Computed values

According to PBE+D3(BJ), a nanosheet of ScSbTe3 (P2/m) (2 layers) (remark: doubtful) has a harmonic average of the effective mass of holes over crystal directions of 0.408 m_0.

At the DFT-PBE level, TiGeSi2N4O2 (P1) (remark: doubtful) shows a harmonic average of the effective mass of holes over crystal directions of 1.798 m_0.

At the revPBE+D3(BJ) level, a nanosheet of MgCd2Cl6 (P-31m) (2 layers) (remark: doubtful) shows a harmonic average of the effective mass of holes over crystal directions of 1.476 m_0.

According to DFT (r2SCAN), MgZn4SSe4 (R3m) has a harmonic average of the effective mass of holes over crystal directions of 0.374 m_0.

According to DFT-PBE, MgCd3Hg2Zn2Te8 (C2) has a harmonic average of the effective mass of holes over crystal directions of 0.123 m_0 and a mixing enthalpy with respect to I-4 Cd2HgZnTe4 and I-4 Mg2HgZnTe4 of 0.316 meV per atom.

At the DFT (r2SCAN) level, Y2CaSe4 (Fd-3m) shows a harmonic average of the effective mass of holes over crystal directions of 0.754 m_0.

At the DFT (r2SCAN) level, Ga2AlInO6 (Cm) (remark: doubtful) shows a harmonic average of the effective mass of holes over crystal directions of 4.668 m_0.

According to revPBE, ZrGe2O6 (C222) (remark: doubtful) has a harmonic average of the effective mass of holes over crystal directions of 2.690 m_0.

At the DFT-PBEsol level, Al3InAs2Sb2 (Fmm2) shows a harmonic average of the effective mass of holes over crystal directions of 0.133 m_0 and a mixing enthalpy with respect to P-4m2 In2AsSb and P-4m2 Al2AsSb of 2.544 meV per atom.

According to DFT-PBE, a nanosheet of BN (P-6m2) (2 layers) has a harmonic average of the effective mass of holes over crystal directions of 1.132 m_0.

At the rev-vdW-DF2 level, a nanosheet of HfSSe (P2/m) (1 layer) shows a harmonic average of the effective mass of holes over crystal directions of 0.181 m_0.

At the rev-vdW-DF2 level, a sheet of SnO (Pmn21) (1 layer) shows a harmonic average of the effective mass of holes over crystal directions of 0.991 m_0.

According to r²SCAN+rVV10, In6P3SbAs2 (P31m) has a harmonic average of the effective mass of holes over crystal directions of 0.096 m_0, a G_Hill of 29.08 GPa, a VRH Young's modulus of 75.37 GPa, a highest phonon frequency at q = 0 for the cell used in the calculation of 315.2 1/cm, a Voigt-Reuss-Hill Poisson ratio ν_VRH of 0.296 and an empirically estimated Vickers hardness of 4.390 GPa.

According to DFT-PBE, Y2In2Sc4AlGa3N12 (C2) has a harmonic average of the effective mass of holes over crystal directions of 0.479 m_0 and a mixing enthalpy with respect to C2 YInSc2Al2N6 and C2 YInSc2Ga2N6 of -3.053 meV per atom.

According to PBE+SOC, PbSn2SSe2 (P-3m1) (remark: doubtful: the gap is so narrow that the bands may be inverted) has a harmonic average of the effective mass of holes over crystal directions of 0.138 m_0.

According to DFT-PBE, Pb3GeSSeTe2 (Pmm2) has a harmonic average of the effective mass of holes over crystal directions of 0.157 m_0.

According to MS2, a nanosheet of Ga8Se5S3 has a harmonic average of the effective mass of holes over crystal directions of 3.637 m_0.

According to DFT-PBE, CdZn4S4Se (R3m) has a harmonic average of the effective mass of holes over crystal directions of 0.412 m_0, a G_Hill of 26.45 GPa, a VRH Young's modulus of 69.46 GPa, a C11 of 97.62 GPa and a C12 of 46.05 GPa.

According to AM05, HfSnGe3SiN8 (Pm) (remark: doubtful) has a harmonic average of the effective mass of holes over crystal directions of 1.399 m_0.

According to mBJ, RbAlHf2S6 (P4/mmm) (remark: doubtful) has a harmonic average of the effective mass of holes over crystal directions of 0.985 m_0.

At the DFT (LDA) level, Ga4Al2SbPAs4 (C2) shows a harmonic average of the effective mass of holes over crystal directions of 0.126 m_0 and a mixing enthalpy with respect to C2 Ga2AlPAs2 and C2 Ga2AlSbAs2 of 3.900 meV per atom.

According to DFT (LDA), a nanosheet of CdCl2 (R-3m) (5 layers) (remark: doubtful) has a harmonic average of the effective mass of holes over crystal directions of 5.090 m_0.

According to vdW-DF-C09, a nanosheet of orthorhombic GeS (3 layers) has a harmonic average of the effective mass of holes over crystal directions of 0.310 m_0.

At the DFT (r2SCAN) level, Sn2GeSe6 (P-31m) shows a harmonic average of the effective mass of holes over crystal directions of 0.535 m_0.